Q: What does r²SCAN give for TiO2 (titanium dioxide) in I41/amd, tetragonal (anatase structure, in tension along [110], other stresses relaxed) (remark: not checked against measurements; in r2SCAN an instability sets in before the peak)?
A: The engineering tensile strain at peak stress is 42.5 %.

Q: What does r²SCAN give for ZnTe in F-43m (in tension along [100], other stresses relaxed) (remark: not checked against measurements; in r2SCAN an instability sets in before the peak)?
A: The engineering tensile strain at peak stress is 42.5 %.

Q: What does GGA-PBEsol give for AlP (aluminum phosphide) in F-43m, cubic (in tension along [110], other stresses relaxed) (remark: not checked against measurements)?
A: The engineering tensile strain at peak stress is 20 %.

Q: What does RPBE give for Os (osmium) in P63/mmc, hexagonal (in tension along [2-1-10], other stresses relaxed) (remark: not checked against measurements)?
A: The engineering tensile strain at peak stress is 12.5 %.

Q: What does RPBE give for Ga2O3 (gallium(III) oxide) in R-3c, rhombohedral (corundum-type structure, in tension along [0001], other stresses relaxed) (remark: not checked against measurements; in r2SCAN an instability sets in before the peak)?
A: The engineering tensile strain at peak stress is 16.8 %.

Task: estimate the GGA-PBEsol result for FeAl (iron monoaluminide) in Pm-3m, cubic (in tension along [110], other stresses relaxed) (remark: not checked against measurements; in r2SCAN an instability sets in before the peak).
Answer: engineering tensile strain at peak stress 27.5 %

Q: What does GGA-PBEsol give for ZnSe (zinc selenide) in F-43m, cubic (in tension along [111], other stresses relaxed) (remark: not checked against measurements)?
A: The engineering tensile strain at peak stress is 15 %.

Q: What does r²SCAN give for Ru in Fm-3m (in tension along [110], other stresses relaxed) (remark: not checked against measurements; in r2SCAN an instability sets in before the peak)?
A: The engineering tensile strain at peak stress is 15 %.

Task: estimate the RPBE result for Ti5Si3 (pentatitanium trisilicide) in P63/mcm, hexagonal (Mn5Si3-type structure, in tension along [2-1-10], other stresses relaxed) (remark: not checked against measurements).
Answer: engineering tensile strain at peak stress 20 %

Task: estimate the RPBE result for NbAl3 (niobium trialuminide) in I4/mmm, tetragonal (D022 structure, in tension along [001], other stresses relaxed) (remark: not checked against measurements; in r2SCAN an instability sets in before the peak).
Answer: engineering tensile strain at peak stress 25 %

Task: estimate the GGA-PBEsol result for InN (indium nitride) in P63mc, hexagonal (wurtzite structure, in tension along [2-1-10], other stresses relaxed) (remark: not checked against measurements).
Answer: engineering tensile strain at peak stress 18.9 %

Task: estimate the GGA-PBEsol result for TaSi2 (tantalum disilicide) in P6222, hexagonal (C40 structure, in tension along [10-10], other stresses relaxed) (remark: not checked against measurements).
Answer: engineering tensile strain at peak stress 16.3 %

Task: estimate the r²SCAN result for TiAl3 in I4/mmm (D022 structure, in tension along [110], other stresses relaxed) (remark: not checked against measurements; run without spin, though a magnetic state lies lower at the highest stress).
Answer: engineering tensile strain at peak stress 17.5 %

Task: estimate the r²SCAN result for Ti2N (dititanium nitride) in P42/mnm, tetragonal (anti-rutile-type structure, in tension along [001], other stresses relaxed) (remark: not checked against measurements).
Answer: engineering tensile strain at peak stress 27.5 %

Task: estimate the GGA-PBEsol result for Al3Sc in Pm-3m (L12 structure, in tension along [210], other stresses relaxed) (remark: not checked against measurements).
Answer: engineering tensile strain at peak stress 17.5 %

Q: What does GGA-PBEsol give for Co in P63/mmc (in tension along [10-11], other stresses relaxed) (remark: not checked against measurements)?
A: The engineering tensile strain at peak stress is 7.5 %.